DFT results

With r2SCAN molecular dynamics, we obtain for the recoil ejection of WO from the surface of initially adsorbate-free W(110) slab with O added at an areal density of 3.5 nm⁻² (kick along the outward normal to the group WO as a whole with ligands that it shared with its neighbours, which has 10 W-W and 2 O-W bonds to the surface and whose W lies 1.15 Å below the highest atom, 0.85 nm² cell at 0 K) (remark: not checked against measurements) an outward kinetic energy left to the W once it has escaped (estimated after a recoil of 11.77 eV) of 0.11 eV, an outward kinetic energy left to the W once it has escaped (estimated after a recoil of 12.42 eV) of 0.33 eV, an outward kinetic energy left to the W once it has escaped (estimated after a recoil of 13.1 eV) of 0.05 eV and an outward kinetic energy left to the W once it has escaped (estimated after a recoil of 18.59 eV) of 5.81 eV.